First-principles data

| Formula | Case | Theory | Remark | Result |
|---|---|---|---|---|
| an O vacancy with added F near the interface of SiO2 on Si0.75Ge0.25(001) strained to Si | 0.4 Å into the amorphous SiO2 from interface 1 | HSE06 hybrid DFT | one site in one model; shallow levels aren't counted; its depth differs with its charge | stable charge state q at EF = EV (Si₀.₇₅Ge₀.₂₅) 1 e; equilibrium charge state with EF at the conduction band edge of Si₀.₇₅Ge₀.₂₅ 0.00 e |
| Ru segregated at the Σ9 (114)[11̄0] symmetric tilt grain boundary in fcc Ir | solute on the most highly compressed Ir site, 1.25 nm² of boundary per solute atom | r2SCAN meta-GGA | this method missed its lab check | energy of the segregated solute minus that of the solute on a substitutional site in bulk Ir 0.03 eV |